DFT results

Formula, Space group, System, Functional, Remark, Result
Ga2Ca5Sb6, Pbam, -, r2SCAN with spin–orbit coupling, "The undoped crystal's own electrons and holes change the coefficient by 10 μV/K or more up to 10¹⁹ per cm³ at 300 K, up to 10²⁰ at 600 K and up to 10²⁰ at 900 K, and the second set's often at heavier doping and lower temperature too. Those values, of which some even have their sign reversed, hang on the gap, and on giving electrons and holes the same relaxation time. r2SCAN usually makes a gap too narrow. HSE06 gives these bands a gap of 0.30 eV", "conductivity-to-relaxation-time ratio (undoped, a direction, 300 K) 0.10 ×10¹⁸ per Ω m s; conductivity-to-relaxation-time ratio (undoped, a direction, 600 K) 0.51 ×10¹⁸ per Ω m s; conductivity-to-relaxation-time ratio (undoped, a direction, 900 K) 1.0 ×10¹⁸ per Ω m s; intrinsic b-axis conductivity per unit relaxation time (σb/τ) at T = 300 K 0.39 ×10¹⁸ per Ω m s; intrinsic b-axis conductivity per unit relaxation time (σb/τ) at T = 600 K 2.2 ×10¹⁸ per Ω m s; intrinsic b-axis conductivity per unit relaxation time (σb/τ) at T = 900 K 4.2 ×10¹⁸ per Ω m s"
OsLa2LiO6, P2_1/c, -, r²SCAN, -, rms atomic displacement of lithium per Cartesian direction at 0 K 0.088 angstrom; rms atomic displacement of lanthanum per Cartesian direction at 0 K 0.035 angstrom; rms atomic displacement of osmium per Cartesian direction at 0 K 0.027 angstrom; rms atomic displacement of oxygen per Cartesian direction at 0 K 0.058 angstrom
CuScS2, C2/m, -, r²SCAN, -, rms atomic displacement of copper per Cartesian direction at 0 K 0.051 angstrom; rms atomic displacement of scandium per Cartesian direction at 0 K 0.047 angstrom; rms atomic displacement of sulfur per Cartesian direction at 0 K 0.049 angstrom
lithium tetrafluoroantimonate(III), P2_13, -, r²SCAN, has imaginary modes; without LO-TO splitting, highest phonon wavenumber at q = 0 (without LO–TO splitting) 587 cm^-1
BaK4Si3O9, Ama2, -, r²SCAN, signs depend on the cell's orientation, electro-optic tensor element r33 1.04 pm/V; electro-optic tensor element r13 -0.61 pm/V; electro-optic tensor element r23 -0.56 pm/V; electro-optic tensor element r51 -0.45 pm/V; electro-optic tensor element r42 -0.40 pm/V
Y15LuO24, C2, at 300 K, r²SCAN, -, lattice contribution to the thermal conductivity along a within one grain of size 100 nm 5.0 W/m·K; b-axis lattice thermal conductivity of a single 100 nm grain 5.3 W/m·K; c-axis κph within one 100 nm crystallite 5.2 W/m·K
ZnSrPF, P4/nmm, -, r²SCAN, -, highest polar longitudinal optical phonon frequency 387 cm^-1
orthorhombic Mn2Ca3O7, Cmc2_1, at 600 K, r2SCAN+U, -, lattice contribution to the thermal conductivity along a within one grain of size 100 nm 2.2 W/m·K; b-axis lattice thermal conductivity of a single 100 nm grain 2.5 W/m·K; c-axis κph within one 100 nm crystallite 2.6 W/m·K
SnGe3Te4, R3m, p-type conduction, HSE06 with spin–orbit coupling, -, maximum PF/τ at 300 K with a Seebeck coefficient of at least 100 μV/K in magnitude 1.1 ×10¹⁰ W/(m K² s)
CaBiO5P, P-1, at 600 K, r²SCAN, -, median free path of the heat carriers 10 nm; median heat-carrier speed 2.4 km s⁻¹; median phonon lifetime (heat-carrying modes) 3.9 ps
titanium orthosilicate, F-43m, -, r²SCAN, -, heat of formation -3.09 eV per atom
BaLi2SiSe4, I-42m, -, r2SCAN+rVV10, -, "root mean square atomic displacement (Se, ∥ c, 298 K) 0.115 angstrom; rms displacement of Se perpendicular to c at 298 K 0.107 angstrom"
SrBa2O3, Immm, negative charge carriers (e⁻), r2SCAN with spin–orbit coupling, -, peak τ-scaled power factor σS²/τ at 300 K 9.8 ×10¹⁰ W/(m K² s); peak τ-scaled power factor σS²/τ at 600 K 28 ×10¹⁰ W/(m K² s); peak τ-scaled power factor σS²/τ at 900 K 50 ×10¹⁰ W/(m K² s)
HfLa2O5, Pnma, -, HSE06, -, ion-clamped dielectric constant 3.91; RI 1.98; refractive index anisotropy (Δn) 0.017; sub-bandgap reflectance 0.108; αel 14.6 Å³ per formula unit
α-tricalcium dinitride, -, -, r²SCAN, -, strongest infrared line wavenumber 346 cm^-1; highest infrared intensity among the vibrational modes 2522 km/mol; IR intensity summed over all modes 4409 km/mol; highest polar longitudinal optical phonon frequency 518 cm^-1
Tl3ScF6, Fm-3m, electrons, r2SCAN with spin–orbit coupling, -, thermopower S with 1e+18 carriers/cm³ at 900 K -729 μV K⁻¹; thermopower S with 1e+19 carriers/cm³ at 900 K -531 μV K⁻¹; thermopower S with 1e+20 carriers/cm³ at 900 K -333 μV K⁻¹; thermopower S with 1e+21 carriers/cm³ at 900 K -138 μV K⁻¹
InSb3S6, P2_1/m, -, r2SCAN+rVV10, -, maximum phonon wavenumber 340 cm^-1; highest Γ-point LO phonon wavenumber 340 cm^-1
CrAl3O6, Pc, -, r2SCAN+U and HSE06, -, static εr 10.1
AgLaBaO3, P2_1/m, -, r²SCAN, -, "Ag a-axis RMS displacement at 298 K 0.156 angstrom; rms displacement of Ag along the b axis at 298 K 0.151 angstrom; root mean square atomic displacement (Ag, ∥ c, 298 K) 0.103 angstrom; Ba a-axis RMS displacement at 298 K 0.116 angstrom; rms displacement of Ba along the b axis at 298 K 0.101 angstrom; root mean square atomic displacement (Ba, ∥ c, 298 K) 0.153 angstrom"
KSnSO4F, P-1, p-type conduction, HSE06 with spin–orbit coupling, -, thermopower S with 1e+18 carriers/cm³ at 900 K 687 μV K⁻¹; thermopower S with 1e+19 carriers/cm³ at 900 K 488 μV K⁻¹; thermopower S with 1e+20 carriers/cm³ at 900 K 293 μV K⁻¹; thermopower S with 1e+21 carriers/cm³ at 900 K 115 μV K⁻¹
Pt2BaS4, P2_1/m, at 600 K, r²SCAN, -, lattice contribution to the thermal conductivity along a within one grain of size 100 nm 1.2 W/m·K; b-axis lattice thermal conductivity of a single 100 nm grain 1.9 W/m·K; c-axis κph within one 100 nm crystallite 0.69 W/m·K
Mo9Se11, P63/m, -, r²SCAN, -, vibrational Helmholtz free energy at 50 K 31 meV atom⁻¹; vibrational Helmholtz free energy at 100 K 27 meV atom⁻¹; vibrational Helmholtz free energy at 200 K 8 meV atom⁻¹; vibrational Helmholtz free energy at 298 K -22 meV atom⁻¹; vibrational Helmholtz free energy at 600 K -157 meV atom⁻¹; vibrational Helmholtz free energy at 1000 K -395 meV atom⁻¹
SrGeS2, Pm, at 300 K, r²SCAN, -, lattice contribution to the thermal conductivity along a within one grain of size 100 nm 1.8 W/m·K; b-axis lattice thermal conductivity of a single 100 nm grain 2.4 W/m·K; c-axis κph within one 100 nm crystallite 1.8 W/m·K
InCdPS, R3m, -, r2SCAN with spin–orbit coupling, -, "Sa (undoped, 600 K) -530 μV K⁻¹; Sa (undoped, 900 K) -327 μV K⁻¹; thermoelectric power of the undoped crystal parallel to the c axis at 600 K -924 μV K⁻¹; thermoelectric power of the undoped crystal parallel to the c axis at 900 K -613 μV K⁻¹"
HgMgTe2, P-4m2, -, HSE06, -, ion-clamped dielectric constant 7.39; RI 2.72; refractive index anisotropy (Δn) 0.076; sub-bandgap reflectance 0.214; αel 22.1 Å³ per formula unit
Cs2PSe5, P-1, holes, r2SCAN with spin–orbit coupling, -, thermopower S with 1e+18 carriers/cm³ at 900 K 739 μV K⁻¹; thermopower S with 1e+19 carriers/cm³ at 900 K 542 μV K⁻¹; thermopower S with 1e+20 carriers/cm³ at 900 K 344 μV K⁻¹; thermopower S with 1e+21 carriers/cm³ at 900 K 152 μV K⁻¹
Al2IrRh, Fm-3m, -, PBEsol with spin–orbit coupling, -, electrical resistivity at 300 K 6.4 μΩ-cm
Ga4SiO8, C2/m, electrons, HSE06 with spin–orbit coupling, -, thermopower S with 1e+18 carriers/cm³ at 900 K -493 μV K⁻¹; thermopower S with 1e+19 carriers/cm³ at 900 K -298 μV K⁻¹; thermopower S with 1e+20 carriers/cm³ at 900 K -124 μV K⁻¹
Zr3Ni4Ge4, Immm, electrons, HSE06 with spin–orbit coupling, -, thermopower S with 1e+18 carriers/cm³ at 600 K 19 μV K⁻¹; thermopower S with 1e+19 carriers/cm³ at 600 K 18 μV K⁻¹; thermopower S with 1e+20 carriers/cm³ at 600 K 17 μV K⁻¹; thermopower S with 1e+21 carriers/cm³ at 600 K 4 μV K⁻¹
CaSrF2, R-3m, -, r²SCAN, -, average Sr vibrational frequency ωav 119 cm^-1; average Ca vibrational frequency ωav 161 cm^-1; average F vibrational frequency ωav 228 cm^-1
In4SnS8, R3m, -, r2SCAN with spin–orbit coupling, "The undoped crystal's own electrons and holes change the coefficient by 10 μV/K or more up to 10¹⁸ per cm³ at 600 K and up to 10¹⁹ at 900 K, and the second set's often at heavier doping and lower temperature too. Those values, of which some even have their sign reversed, hang on the gap, and on giving electrons and holes the same relaxation time. r2SCAN usually makes a gap too narrow. HSE06 gives these bands a gap of 1.26 eV", "conductivity-to-relaxation-time ratio (undoped, a direction, 600 K) 0.0096 ×10¹⁸ per Ω m s; conductivity-to-relaxation-time ratio (undoped, a direction, 900 K) 0.18 ×10¹⁸ per Ω m s; intrinsic electrical conductivity in the c direction divided by the relaxation time at 600 K 0.0076 ×10¹⁸ per Ω m s; intrinsic electrical conductivity in the c direction divided by the relaxation time at 900 K 0.14 ×10¹⁸ per Ω m s"
M′-type samarium orthotantalate, -, p-type conduction, r2SCAN with spin–orbit coupling, -, thermopower S with 1e+18 carriers/cm³ at 900 K 800 μV K⁻¹; thermopower S with 1e+19 carriers/cm³ at 900 K 602 μV K⁻¹; thermopower S with 1e+20 carriers/cm³ at 900 K 406 μV K⁻¹; thermopower S with 1e+21 carriers/cm³ at 900 K 225 μV K⁻¹